{"formula": "GeSi2", "sg": "Imma", "case": "at 1.5 GPa", "xc": "LDA", "volume [Å³ per atom]": 20.3}
{"formula": "trigonal TiNb2CN2", "sg": "No. 156", "xc": "SevenNet-l3i5 (machine-learned potential)", "volume [Å³ per atom]": 10.7}